{"formula": "Mg9In2Ga", "sg": "P4/mmm", "xc": "r2SCAN meta-GGA", "modulus of rigidity (G) [GPa]": 23.7, "E [GPa]": 60.5, "Poisson's ratio σ": 0.28, "density ρ [g/cm³]": 3.34, "bulk modulus [GPa]": 45.6, "universal anisotropy": 0.12}
{"formula": "GdNiAl", "sg": "P-62m", "xc": "r2SCAN meta-GGA", "modulus of rigidity (G) [GPa]": 38.5, "E [GPa]": 102, "Poisson's ratio σ": 0.32, "density ρ [g/cm³]": 7.35, "bulk modulus [GPa]": 93.5, "universal anisotropy": 0.65}
{"formula": "Sc(O2)(PO4)", "sg": "P2_1/c, No. 14", "xc": "r2SCAN meta-GGA", "modulus of rigidity (G) [GPa]": 15.8, "E [GPa]": 43.5, "Poisson's ratio σ": 0.38, "density ρ [g/cm³]": 2.11, "bulk modulus [GPa]": 59.0, "universal anisotropy": 0.17}
{"formula": "LaRuPdGe2", "sg": "I-4m2, No. 119", "xc": "r2SCAN meta-GGA", "modulus of rigidity (G) [GPa]": 65.8, "E [GPa]": 167, "Poisson's ratio σ": 0.27, "density ρ [g/cm³]": 8.60, "bulk modulus [GPa]": 119, "universal anisotropy": 0.47}
{"formula": "Pd2Ga3", "sg": "P-3m1, No. 164", "xc": "r2SCAN meta-GGA", "modulus of rigidity (G) [GPa]": 44.2, "E [GPa]": 118, "Poisson's ratio σ": 0.33, "density ρ [g/cm³]": 8.64, "bulk modulus [GPa]": 118, "universal anisotropy": 0.28}
{"formula": "La4Zn3Sb8", "sg": "I-42m, No. 121", "xc": "r2SCAN+rVV10", "modulus of rigidity (G) [GPa]": 35.7, "E [GPa]": 89.7, "Poisson's ratio σ": 0.26, "density ρ [g/cm³]": 7.00, "bulk modulus [GPa]": 59.9, "universal anisotropy": 0.45}
{"formula": "yttrium(III) sulfate", "sg": "R-3c, No. 167", "experiment": "Y2(SO4)3 (phase not stated): density = 2.606 g/cm³", "xc": "r2SCAN meta-GGA", "modulus of rigidity (G) [GPa]": 18.5, "E [GPa]": 49.4, "Poisson's ratio σ": 0.33, "density ρ [g/cm³]": 2.66, "bulk modulus [GPa]": 38.0, "universal anisotropy": 2.6}
{"formula": "La6FeGe2", "sg": "P-62m, No. 189", "xc": "r2SCAN meta-GGA", "modulus of rigidity (G) [GPa]": 27.4, "E [GPa]": 69.0, "Poisson's ratio σ": 0.26, "density ρ [g/cm³]": 6.62, "bulk modulus [GPa]": 47.8, "universal anisotropy": 0.06}
{"formula": "La2GaAl7", "sg": "P4mm, No. 99", "xc": "r2SCAN meta-GGA", "modulus of rigidity (G) [GPa]": 32.9, "E [GPa]": 86.1, "Poisson's ratio σ": 0.31, "density ρ [g/cm³]": 4.25, "bulk modulus [GPa]": 73.9, "universal anisotropy": 0.39}
{"formula": "La8CoPt2", "sg": "C2/m, No. 12", "xc": "r2SCAN meta-GGA", "modulus of rigidity (G) [GPa]": 14.8, "E [GPa]": 37.9, "Poisson's ratio σ": 0.28, "density ρ [g/cm³]": 7.34, "bulk modulus [GPa]": 28.1, "universal anisotropy": 0.70}
{"formula": "Ba2(C3O3N3)(OCN)", "sg": "P-1, No. 2", "xc": "r2SCAN meta-GGA", "modulus of rigidity (G) [GPa]": 20.0, "E [GPa]": 52.7, "Poisson's ratio σ": 0.31, "density ρ [g/cm³]": 3.82, "bulk modulus [GPa]": 42.9, "universal anisotropy": 2.7}
{"formula": "Sr3CaMnO6", "sg": "R-3c, No. 167", "xc": "r2SCAN+U", "modulus of rigidity (G) [GPa]": 69.9, "E [GPa]": 174, "Poisson's ratio σ": 0.24, "density ρ [g/cm³]": 4.95, "bulk modulus [GPa]": 113, "universal anisotropy": 0.15}
{"formula": "Mg2PtGa2", "sg": "C2/m", "xc": "r2SCAN meta-GGA", "modulus of rigidity (G) [GPa]": 24.0, "E [GPa]": 65.5, "Poisson's ratio σ": 0.36, "density ρ [g/cm³]": 6.96, "bulk modulus [GPa]": 78.0, "universal anisotropy": 1.5}
{"formula": "Ba2Au3InAl4", "sg": "P-4m2", "xc": "r2SCAN meta-GGA", "modulus of rigidity (G) [GPa]": 31.2, "E [GPa]": 81.2, "Poisson's ratio σ": 0.30, "density ρ [g/cm³]": 7.73, "bulk modulus [GPa]": 68.9, "universal anisotropy": 0.54}
{"formula": "PrAlSi2", "sg": "P-3m1, No. 164", "xc": "r2SCAN meta-GGA", "modulus of rigidity (G) [GPa]": 41.3, "E [GPa]": 106, "Poisson's ratio σ": 0.28, "density ρ [g/cm³]": 4.39, "bulk modulus [GPa]": 80.7, "universal anisotropy": 0.66}
{"formula": "Zr2Ti2Zn", "sg": "C2/c, No. 15", "xc": "r2SCAN meta-GGA", "modulus of rigidity (G) [GPa]": 34.7, "E [GPa]": 92.9, "Poisson's ratio σ": 0.34, "density ρ [g/cm³]": 6.04, "bulk modulus [GPa]": 95.1, "universal anisotropy": 1.3}
{"formula": "Tb2Cu2In", "sg": "P4/mbm, No. 127", "xc": "r2SCAN meta-GGA", "modulus of rigidity (G) [GPa]": 31.9, "E [GPa]": 84.2, "Poisson's ratio σ": 0.32, "density ρ [g/cm³]": 8.84, "bulk modulus [GPa]": 78.1, "universal anisotropy": 0.36}
{"formula": "yttrium metaborate", "sg": "Ibam, No. 72", "xc": "r2SCAN meta-GGA", "modulus of rigidity (G) [GPa]": 61.3, "E [GPa]": 162, "Poisson's ratio σ": 0.32, "density ρ [g/cm³]": 3.69, "bulk modulus [GPa]": 147, "universal anisotropy": 2.0}
{"formula": "La6AuTe2", "sg": "P-62m, No. 189", "xc": "r2SCAN+rVV10", "modulus of rigidity (G) [GPa]": 27.5, "E [GPa]": 69.3, "Poisson's ratio σ": 0.26, "density ρ [g/cm³]": 7.52, "bulk modulus [GPa]": 48.5, "universal anisotropy": 0.19}
{"formula": "Ni13Al2", "sg": "P-1, No. 2", "xc": "r2SCAN meta-GGA", "modulus of rigidity (G) [GPa]": 96.4, "E [GPa]": 250, "Poisson's ratio σ": 0.30, "density ρ [g/cm³]": 8.39, "bulk modulus [GPa]": 203, "universal anisotropy": 1.1}
{"formula": "Sc2RuAl3", "sg": "R-3m, No. 166", "xc": "r2SCAN meta-GGA", "modulus of rigidity (G) [GPa]": 78.3, "E [GPa]": 193, "Poisson's ratio σ": 0.23, "density ρ [g/cm³]": 4.40, "bulk modulus [GPa]": 121, "universal anisotropy": 0.19}
{"formula": "La2Ir2CuSi3", "sg": "Amm2, No. 38", "xc": "r2SCAN meta-GGA", "modulus of rigidity (G) [GPa]": 81.9, "E [GPa]": 203, "Poisson's ratio σ": 0.24, "density ρ [g/cm³]": 8.94, "bulk modulus [GPa]": 130, "universal anisotropy": 0.14}
{"formula": "TaNbS4", "sg": "Pm, No. 6", "xc": "r2SCAN+rVV10", "modulus of rigidity (G) [GPa]": 31.8, "E [GPa]": 79.3, "Poisson's ratio σ": 0.25, "density ρ [g/cm³]": 5.64, "bulk modulus [GPa]": 37.2, "universal anisotropy": 6.0}
{"formula": "SrAu2Ga2Sn", "sg": "P-3m1, No. 164", "xc": "r2SCAN meta-GGA", "modulus of rigidity (G) [GPa]": 16.6, "E [GPa]": 45.6, "Poisson's ratio σ": 0.37, "density ρ [g/cm³]": 9.04, "bulk modulus [GPa]": 55.7, "universal anisotropy": 0.61}